Computed values

At the GFN1-xTB (tight binding) level, W$_{2}$Mo$_{2}$SSe$_{7}$ (P3m1) (-1.5% biaxial strain parallel to (0001)) shows a volume of 18.6 Å³/atom.
At the HSE06 hybrid DFT level, gadolinium oxyselenide (Gd$_{2}$O$_{2}$Se) (P$\bar{3}$m1) (uniaxially strained by +1.5% along [0001]) shows a largest spin moment on one atom of 6.872 μB.